Computed values

underdense amorphous InGaZnO4 of density 4.75 g/cm³, O atom (neighbours Ga at 1.84 Å (which has 5 O), Ga at 1.87 Å (5 O), In at 2.09 Å (4 O)), defect-free, quenched sample 7, 1 eV broadening, energy scale calibrated to ZnO's measured peak
functional: r2SCAN with a full core hole
remark: not checked against measurements; a learned potential made the glass
peak cross-section of the O K-edge absorption (1st of 3 peaks): 1.20 Mb
peak cross-section of the O K-edge absorption (2nd of 3 peaks): 0.75 Mb
peak cross-section of the O K-edge absorption (3rd of 3 peaks): 0.55 Mb

a-In-Zn-O (cation ratio In:Zn = 1:3), O atom (neighbours Zn at 1.89 Å (which has 3 O), Zn at 2.06 Å (4 O), Zn at 2.06 Å (4 O), In at 2.25 Å (5 O); 1.57 Å from the defect) at an O vacancy (charge +2; the missing O was bonded to 1 In and 3 Zn; nearest metals Zn at 2.1 Å, Zn at 2.1 Å, In at 2.5 Å, Zn at 2.8 Å and In at 3.3 Å), 1 eV broadening, energy scale calibrated to ZnO's measured peak
functional: r2SCAN with half a core hole
remark: not checked against measurements; a learned potential made the glass
peak cross-section of the O K-edge absorption (1st of 5 peaks): 1.35 Mb
peak cross-section of the O K-edge absorption (2nd of 5 peaks): 1.04 Mb
peak cross-section of the O K-edge absorption (3rd of 5 peaks): 0.54 Mb
peak cross-section of the O K-edge absorption (4th of 5 peaks): 0.58 Mb
peak cross-section of the O K-edge absorption (5th of 5 peaks): 0.50 Mb

non-crystalline In–Ga–Zn oxide with [In]:[Ga]:[Zn] = 3:2:1, O atom (neighbours In at 2.09 Å (which has 5 O), In at 2.09 Å (5 O), Zn at 2.17 Å (5 O), In at 2.39 Å (7 O)), defect-free, quenched sample 6, 1 eV broadening, energy scale calibrated to ZnO's measured peak
functional: LAK with a full core hole on r2SCAN geometries
remark: not checked against measurements; a learned potential made the glass
peak cross-section of the O K-edge absorption (1st of 5 peaks): 1.07 Mb
peak cross-section of the O K-edge absorption (2nd of 5 peaks): 0.76 Mb
peak cross-section of the O K-edge absorption (3rd of 5 peaks): 0.49 Mb
peak cross-section of the O K-edge absorption (4th of 5 peaks): 0.50 Mb
peak cross-section of the O K-edge absorption (5th of 5 peaks): 0.47 Mb

amorphous In-Ga-Zn oxide (In:Ga:Zn = 2:1:3), O atom (neighbours Zn at 1.94 Å (which has 4 O), In at 2.04 Å (5 O), In at 2.05 Å (5 O); 3.08 Å from the defect) at an O vacancy (charge 0; the missing O was bonded to 2 In and 1 Zn; nearest metals Zn at 1.7 Å, In at 1.9 Å, In at 2.1 Å, In at 3.3 Å and Zn at 3.5 Å), 1 eV broadening, energy scale calibrated to ZnO's measured peak
functional: r2SCAN with half a core hole
remark: not checked against measurements; a learned potential made the glass; it may ionize in a larger cell
peak cross-section of the O K-edge absorption (1st of 3 peaks): 0.67 Mb
peak cross-section of the O K-edge absorption (2nd of 3 peaks): 0.63 Mb
peak cross-section of the O K-edge absorption (3rd of 3 peaks): 1.05 Mb

a-In-Zn-O (cation ratio In:Zn = 1:1), O atom (of a hydroxyl; neighbours Zn at 2.18 Å (which has 5 O), In at 2.24 Å (5 O), In at 2.25 Å (5 O); H at 0.986 Å; 0.99 Å from the defect) at interstitial H (charge +1; as a hydroxyl; nearest metals Zn at 2.3 Å, Zn at 2.3 Å, Zn at 2.6 Å, In at 2.6 Å and In at 2.8 Å), 1 eV broadening, energy scale calibrated to ZnO's measured peak
functional: r2SCAN with half a core hole
remark: not checked against measurements; a learned potential made the glass
peak cross-section of the O K-edge absorption (1st of 2 peaks): 0.61 Mb
peak cross-section of the O K-edge absorption (2nd of 2 peaks): 1.43 Mb

non-crystalline In–Ga–Zn oxide with [In]:[Ga]:[Zn] = 2:1:2, O atom (neighbours Zn at 1.96 Å (which has 5 O), Zn at 1.99 Å (5 O), In at 2.11 Å (6 O), In at 2.25 Å (6 O)), defect-free, quenched sample 7, 1 eV broadening, energy scale calibrated to ZnO's measured peak
functional: r2SCAN with a full core hole
remark: not checked against measurements; a learned potential made the glass
peak cross-section of the O K-edge absorption (1st of 4 peaks): 0.82 Mb
peak cross-section of the O K-edge absorption (2nd of 4 peaks): 0.88 Mb
peak cross-section of the O K-edge absorption (3rd of 4 peaks): 0.78 Mb
peak cross-section of the O K-edge absorption (4th of 4 peaks): 0.41 Mb

a-In-Ga-O (cation ratio In:Ga = 1:1), O atom (neighbours Ga at 1.89 Å (which has 5 O), In at 2.16 Å (6 O), In at 2.20 Å (6 O), In at 2.37 Å (5 O)), defect-free, quenched sample 8, 1 eV broadening, energy scale calibrated to ZnO's measured peak
functional: LAK with a full core hole on r2SCAN geometries
remark: not checked against measurements; a learned potential made the glass
peak cross-section of the O K-edge absorption (1st of 2 peaks): 1.24 Mb
peak cross-section of the O K-edge absorption (2nd of 2 peaks): 0.75 Mb

a-In-Zn-O (cation ratio In:Zn = 1:2), O atom (neighbours Zn at 2.00 Å (which has 4 O), Zn at 2.07 Å (5 O), In at 2.11 Å (5 O), In at 2.17 Å (6 O)), defect-free, quenched sample 4, 1 eV broadening, energy scale calibrated to ZnO's measured peak
functional: r2SCAN with half a core hole
remark: not checked against measurements; a learned potential made the glass
peak cross-section of the O K-edge absorption (1st of 3 peaks): 0.83 Mb
peak cross-section of the O K-edge absorption (2nd of 3 peaks): 0.92 Mb
peak cross-section of the O K-edge absorption (3rd of 3 peaks): 0.99 Mb